Computed values

According to rev-vdW-DF2, the reaction Mo(N(CH3)2)2(NH2)* → Mo(N(CH3)2)2(NH)* + H* on Mo/N-terminated β-Mo2N(001) has a stretched N-H bond length in the TS geometry (bond breaking) of 1.42 Å, a rigid-slab imaginary frequency at the first-order saddle point, given as a positive number of 1273 cm⁻¹, a net QTAIM charge on the adsorbate in the transition state of -0.73 e and a zero-point energy contribution to the forward activation barrier of -0.21 eV.
At the rev-vdW-DF2 level, the Ta(NH2)Cl*-to-Ta(HCl)(NH)* step on an ε-TaN(10-11) slab terminated by N atoms shows a stretched N-H bond length in the TS geometry (bond breaking) of 2.11 Å, a forming Cl-H bond distance at the TS of 1.33 Å, a rigid-slab imaginary frequency at the first-order saddle point, given as a positive number of 424 cm⁻¹, a net QTAIM charge on the adsorbate in the transition state of 0.46 e and a zero-point energy contribution to the forward activation barrier of -0.19 eV.
At the rev-vdW-DF2 level, the reaction NHN* → N2* + H* on N/Ti-terminated TiN(100) (remark: the saddle is mainly another motion than the bond's breaking) shows a stretched N-H bond length in the TS geometry (bond breaking) of 1.10 Å, a rigid-slab imaginary frequency at the first-order saddle point, given as a positive number of 100 cm⁻¹, a net QTAIM charge on the adsorbate in the transition state of -0.52 e and a zero-point energy contribution to the forward activation barrier of -0.09 eV.
According to rev-vdW-DF2, the reaction NH3* + F* → NH2* + HF* on the Mo(110) surface has a stretched N-H bond length in the TS geometry (bond breaking) of 1.92 Å, a forming H-F bond distance at the TS of 0.97 Å, a rigid-slab imaginary frequency at the first-order saddle point, given as a positive number of 69 cm⁻¹, a net QTAIM charge on the adsorbate in the transition state of -0.62 e and a zero-point energy contribution to the forward activation barrier of -0.08 eV.